First-principles data

PET-MAD-S 1.6 (machine-learned potential) gives MgCaSe2 (No. 38) an atomic volume of 28 Å3/atom.